First-principles data

OH-terminated amorphous SiO2 (4.1 OH nm⁻²), reaction [C11H19O2]* + Mo(CO)6 → [C11H19O2]Mo(CO)5* + CO at a full inhibitor layer of 2,2,6,6-tetramethyl-3,5-heptanedione (enol) (bound by Hthd + OH* → C11H19O2* + H2O; 1.4 per nm²), lateral cell area 1.45 nm², under 10 Pa of gas by transition-state theory on r2SCAN+rVV10 (remark: not checked against measurements; an unconfirmed saddle; one patch of a glass that a learned potential made; the reference layer relaxed to a lower form; the slab has a lower form; with estimated vibrations) -> log10 of the first-order pre-exponential factor for reaction of the adsorbed species in s⁻¹ at 250 °C 12.1, log10 k_fwd (k_fwd in s⁻¹, adsorbed reactant) at 250 °C -7.3